formula, space group, theory, remark, mixing energy relative to KC2N2I and KC2N2Br in the C2/m structure [meV/atom]
monoclinic K2C4N4IBr, C2/m, AM05, doubtful: the cell and its end members may not have kept one structure, 0.684